- AlNbO₄ (aluminum niobate) in P2/c, no. 13: DFT (r2SCAN) volume per atom 10.0 Å3/atom